r²SCAN gives Ga<sub>3</sub>CuTa<sub>2</sub> in P6<sub>3</sub>/mmc a permittivity at 633 nm (ε1) of 9.7 and a permittivity at 633 nm (ε2) of 21.